First-principles data

Crystal; Space group; Method; Result
cubic BaSrNb₂O₆; Fm-3m; SevenNet-l3i5 (machine-learned potential); "polycrystalline shear wave velocity 3.517 km s⁻¹; elastic Debye temperature θD 485.4 K"
CaMg7O2F12; Pm; SevenNet-0 (machine-learned potential); "polycrystalline shear wave velocity 3.685 km s⁻¹; elastic Debye temperature θD 542.8 K"
monoclinic Cd₃HgSb₄S₈Cl₄; Pm; PET-OMat-S+D3(BJ) (machine-learned potential); "polycrystalline shear wave velocity 1.470 km s⁻¹; elastic Debye temperature θD 173.4 K"
Na8SeS3; Pm-3m; PBEsol; "polycrystalline shear wave velocity 2.894 km s⁻¹; elastic Debye temperature θD 333.7 K"
Ga5AlAs6; C222; MACE-MPA-0+D3(BJ) (machine-learned potential); "polycrystalline shear wave velocity 2.700 km s⁻¹; elastic Debye temperature θD 316.2 K"
monoclinic Pt₄SiGe₃; Pm; PET-OMat-S (machine-learned potential); "polycrystalline shear wave velocity 1.858 km s⁻¹; elastic Debye temperature θD 245.0 K"
monoclinic InGa₃P₂As₂; Pm; PET-OMAD-S (machine-learned potential); "polycrystalline shear wave velocity 2.716 km s⁻¹; elastic Debye temperature θD 318.1 K"
orthorhombic Na₄ZnCdS₄; I222; PBEsol; "polycrystalline shear wave velocity 2.003 km s⁻¹; elastic Debye temperature θD 238.1 K"
cubic ZnCdGa₄O₈; F-43m; GFN1-xTB (tight binding); "polycrystalline shear wave velocity 2.277 km s⁻¹; elastic Debye temperature θD 333.8 K"
orthorhombic Zr₂VC₃; Immm; PET-OMat-S (machine-learned potential); "polycrystalline shear wave velocity 4.912 km s⁻¹; elastic Debye temperature θD 712.6 K"
Hf3ZrN4; Pm-3m; r²SCAN; "polycrystalline shear wave velocity 3.718 km s⁻¹; elastic Debye temperature θD 542.6 K"
trigonal Rh₃Co₇Ru₂; P321; SevenNet-0 (machine-learned potential); "polycrystalline shear wave velocity 2.189 km s⁻¹; elastic Debye temperature θD 319.7 K"
Sn3GeF8; C2; PET-MAD-S 1.6 (machine-learned potential); "polycrystalline shear wave velocity 1.198 km s⁻¹; elastic Debye temperature θD 153.5 K"
Nb6C2N; P312; PET-MAD-S 1.6 (machine-learned potential); "polycrystalline shear wave velocity 2.959 km s⁻¹; elastic Debye temperature θD 411.7 K"
rhombohedral InGaC₃N₆; R3c; PET-MAD-S 1.6 (machine-learned potential); "polycrystalline shear wave velocity 3.016 km s⁻¹; elastic Debye temperature θD 433.1 K"
cubic Ga₄As₃P; P-43m; PET-MAD-S 1.6 (machine-learned potential); "polycrystalline shear wave velocity 2.911 km s⁻¹; elastic Debye temperature θD 341.9 K"
cubic W₃SiC₄; P-43m; PET-OMat-S (machine-learned potential); "polycrystalline shear wave velocity 2.070 km s⁻¹; elastic Debye temperature θD 301.5 K"
monoclinic Cd₄STeSe₂; Pm; LDA; "polycrystalline shear wave velocity 1.687 km s⁻¹; elastic Debye temperature θD 186.9 K"
triclinic Mg₇CdZn₂S₆Se₄; P1; PET-OMat-S (machine-learned potential); "polycrystalline shear wave velocity 2.495 km s⁻¹; elastic Debye temperature θD 288.1 K"
orthorhombic SiCO₄; C222₁; MACE-MPA-0 (machine-learned potential); "polycrystalline shear wave velocity 4.774 km s⁻¹; elastic Debye temperature θD 705.8 K"
monoclinic Cd₄SeS₂Te; Pm; PET-OMat-S (machine-learned potential); "polycrystalline shear wave velocity 1.778 km s⁻¹; elastic Debye temperature θD 192.7 K"
cubic MgZnRh₄O₈; F-43m; PBE; "polycrystalline shear wave velocity 2.928 km s⁻¹; elastic Debye temperature θD 435.2 K; harmonic average of the effective mass of holes over crystal directions 2.547 m0"
triclinic TiGeSi₂N₄O₂; P1; SevenNet-l3i5 (machine-learned potential); "polycrystalline shear wave velocity 4.165 km s⁻¹; elastic Debye temperature θD 574.8 K"
In2AlGaS6; R3; PBE+D3; "polycrystalline shear wave velocity 2.460 km s⁻¹; elastic Debye temperature θD 303.5 K"
rhombohedral YLuO₃; R3c; MACE-MPA-0+D3(BJ) (machine-learned potential); "polycrystalline shear wave velocity 3.089 km s⁻¹; elastic Debye temperature θD 426.5 K"
triclinic Hf₃ZrO₈; P1; MACE-MPA-0 (machine-learned potential); "polycrystalline shear wave velocity 3.310 km s⁻¹; elastic Debye temperature θD 488.4 K"
Y2TaNbO8; P1; MACE-MPA-0 (machine-learned potential); "polycrystalline shear wave velocity 3.309 km s⁻¹; elastic Debye temperature θD 474.9 K"
L12 AgAu₃; Pm-3m; PBE; "polycrystalline shear wave velocity 1.203 km s⁻¹; elastic Debye temperature θD 155.6 K; maximum phonon frequency at Γ (simulation cell) 156.4 cm^-1"
rhombohedral Mg₃ZnSn₂O₈; R-3m; r²SCAN+D3(BJ)-ATM; "polycrystalline shear wave velocity 3.566 km s⁻¹; elastic Debye temperature θD 530.7 K"
rhombohedral ScInGa₂O₆; R3; MACE-MPA-0+D3(BJ) (machine-learned potential); "polycrystalline shear wave velocity 3.518 km s⁻¹; elastic Debye temperature θD 526.9 K"
monoclinic In₃AsP₂; Cc; PET-OMat-S (machine-learned potential); "polycrystalline shear wave velocity 2.477 km s⁻¹; elastic Debye temperature θD 271.9 K"
cubic CsK₃Cl₄; Pm-3m; PBE; "polycrystalline shear wave velocity 1.874 km s⁻¹; elastic Debye temperature θD 187.8 K"